Calculated properties

CsGaHg2Se4 [I222], (001)-oriented surface, 4.6 Å film by SG4 → EA 3.06 eV
BeS3Te2Zn4 [R3m], (11-20)-oriented surface, 5.9 Å film by r2SCAN → valence band maximum below the vacuum level 5.72 eV